DFT results

With SevenNet-l3i5 (machine-learned potential), we obtain for a neutral Co vacancy in ScCo4Al8 (I4/mmm) (26-atom cell, from the pure elements) a formation energy E_f of 1.96 eV.